HSE06 hybrid DFT run on Ge-I, Cu_Ge defect, at the measured lattice, charge -1, spin 1, about C3v symmetry, nucleus: Cu with 4 Ge at 2.31 to 2.35 Å, part of the defect and with the most spin (remark: transition-metal guests' couplings missed their lab check; the ground state is unsure; probably depends on the cell's size; sensitive to the k-mesh; rough, as it's sensitive to the k-mesh; the orbital term is left out, and may be large) finished: dipolar ⁶³Cu hyperfine coupling A_dip (A∥ = A_iso + 2A_dip) = -25.5 MHz